Q: What does r2SCAN give for tetragonal La₂InSn₂ (P4/mbm, No. 127)?
A: The colour CIELAB (L*) is 78, the colour CIELAB (a*) is 1, the colour CIELAB (b*) is 0.00 and the colour CIELAB (C*) is 1.

Q: What does r2SCAN+rVV10 shifted to the HSE06 gap give for rhombohedral ordered Cs₀.₅Li₀.₅InCl₄ (R3̄, No. 148)?
A: The onset of direct absorption at 1 per μm is 5.01 eV, the computed onset above band gap is 0.01 eV, the onset of direct absorption at 10 per μm is 5.42 eV, the direct absorption at 589 nm is 0.00 per μm and the efficiency of an ideal solar cell 0.5 μm thick by direct absorption is 0.0 %.